Computed values

[rev-vdW-DF2] cyclic adsorbate cyclo[CCHCHCHCHCH] on a Mo(110) slab: shortest C–Mo bond length between adsorbate and surface = 2.19 angstrom, r_max(C–C), adsorbate-internal bonds = 1.53 angstrom